Calculated properties

| crystal | symmetry | system | functional | remark | result |
|---|---|---|---|---|---|
| Al_ad on fcc Al(210) | - | bulk-terminated surface | PBEsol + transition-state theory with r2SCAN vibrations | the same calculation in r2SCAN missed its lab check; this ideal face wouldn't be stable in equilibrium | log10 of the defect diffusion coefficient in cm²/s at 300 °C perpendicular to [001] -8.7 |
| TiSi2 | Cmcm | Si vacancy | PBEsol + transition-state theory with r2SCAN vibrations | the same calculation in r2SCAN missed its lab check on diffusion in compounds | lg D of the migrating defect in the [010] direction (b axis), D in cm² s⁻¹, 300 °C -15.9 |
| zirconium trialuminide | Pm-3m | Al_Zr-V_Zr pair | RPBE + transition-state theory with r2SCAN vibrations | the same calculation in r2SCAN missed its lab check on diffusion in compounds | log10 Dd (Dd in cm²/s, diffusivity of the defect itself, T = 300 °C) -28.0 |
| Al_ad on Al/Ni-terminated NiAl(110) (CsCl type) | - | bulk-terminated surface | r2SCAN + transition-state theory with r2SCAN vibrations | this method missed its lab check on pure metals' adatoms | log10 of the defect diffusion coefficient along [001] in cm²/s at 300 °C -5.3; log10 of the mass-transfer surface diffusivity δs·Ds in cm^3/s along [001] at 100 °C, stoichiometric composition -31.2; log10 of the mass-transfer surface diffusivity δs·Ds in cm^3/s along [001] at 300 °C, stoichiometric composition -23.4; log10 of the mass-transfer surface diffusivity δs·Ds in cm^3/s along [001] at 400 °C, stoichiometric composition -21.2 |